Simulation summary

Crystal; System; Method; Remark; Energy required to break the bond at T = 0 K [eV]
cleavage of the SnCl2Br–Cl bond in gas-phase SnCl3Br; -; PBE0-D3(BJ)//ωB97X-D3(BJ); not checked against measurements; 3.45
cleavage of the MoCl–H bond in gas-phase MoHCl; -; B2GP-PLYP-D3(BJ)//ωB97X-D3(BJ); not checked against measurements; 2.40
cleavage of the SiH2(SH)–H bond in gas-phase SiH3(SH); -; CCSD(T)//ωB97X-D3(BJ); not checked against measurements; 3.82
gas-phase dissociation SiCl3(NEt2) → SiCl2(NEt2) + Cl; -; B2GP-PLYP-D3(BJ)//ωB97X-D3(BJ); not checked against measurements; 4.68
gas-phase dissociation Hf(CH2SiMe3)Cl3 → Hf(CH2SiMe3)Cl2 + Cl; -; PBE0-D3(BJ)//ωB97X-D3(BJ); not checked against measurements; 5.35
the gas-phase dissociation SnH(OMe)2 → Sn(OMe)2 + H; -; CCSD(T)//ωB97X-D3(BJ); not checked against measurements; 0.86
the gas-phase dissociation As(NH2)3 → As(NH2)2 + NH2; -; B2GP-PLYP-D3(BJ)//ωB97X-D3(BJ); not checked against measurements; 2.96
cleavage of the CFClI–I bond in gas-phase CFClI2; -; B2GP-PLYP-D3(BJ)//ωB97X-D3(BJ); not checked against measurements; 1.82
the gas-phase dissociation WBr4 → WBr3 + Br; -; r²SCAN-D4//ωB97X-D3(BJ); not checked against measurements; 3.49
gas-phase dissociation HfF4(NMe3) → HfF4 + NMe3; -; B2GP-PLYP-D3(BJ)//ωB97X-D3(BJ); not checked against measurements; 1.33
gas-phase dissociation ZnMe(SiH3) → Zn(SiH3) + CH3; -; B2GP-PLYP-D3(BJ)//ωB97X-D3(BJ); not checked against measurements; 2.94
cleavage of the RuCl(CO)2–Cl bond in gas-phase RuCl2(CO)2; -; B2GP-PLYP-D3(BJ)//ωB97X-D3(BJ); not checked against measurements; 2.81
cleavage of the TiClBr–Br bond in gas-phase TiClBr2; -; PBE0-D3(BJ)//ωB97X-D3(BJ); not checked against measurements; 3.79
the gas-phase dissociation HSCH2CH2SH → CH2SH + CH2SH; parent molecule: 1,2-ethanedithiol; B2GP-PLYP-D3(BJ)//ωB97X-D3(BJ); not checked against measurements; 3.22
the gas-phase dissociation FeOBr → FeBr + O; -; CCSD(T)//ωB97X-D3(BJ); "not checked against measurements; some of this molecule's thresholds have a large triples correction; a ground state's spin is unsure"; 4.84
gas-phase dissociation SiH3(nPr) → SiH3 + nPr; -; r²SCAN-D4//ωB97X-D3(BJ); not checked against measurements; 3.26